First-principles data

Q: What does r2SCAN give for intermetallic AuCu3Sn4 (C2/m)?
A: The density of states within about 0.2 eV of the Fermi level is 0.300 states/eV per atom.

Q: What does RPBE give for magnesium tin zinc oxide (Mg2SnZnO4) (P4/mmm)?
A: The volume is 12.5 Å³/atom.